Computed values

Formula & Space group & System & Theory & ⟨d$_{NN}$⟩ [angstrom] & z$_{max}$ − z$_{min}$ of the slab's atomic positions [angstrom] & Minimum atomic pair distance r$_{min}$ [angstrom] \\
\hline
CV$_2$ & P$\bar{3}$m1 & (11$\bar{2}$0)-oriented surface, film thickness 4.3 Å & DFT (PBEsol) & 1.954 & 2.961 & 1.941 \\